Compound, System, Theory, Peak pull-back force F_max(H) [eV/Å], H rise at F_max [angstrom], Trajectory angle to the surface normal upon detachment of the hydrogen [°], Kinetic energy of the outgoing hydrogen atom transverse to the surface normal as it comes free [eV], Slab kinetic energy at the moment of H escape [eV], Δr_max of the slab atoms as the ejected H comes clear [angstrom]
H/Si(100) at a coverage of 10.2 nm⁻² (substrate initially bare with p(2×2) buckled dimers), "recoil ejection of H from the surface, single recoil event of 3.694 eV, outermost H knocked outward at 0° to the surface normal, 1 H-Si bond to the substrate, 1.18 nm² supercell at 0 K", r2SCAN molecular dynamics, 2.89, 0.53, 26, 0.04, 0.03, 0.08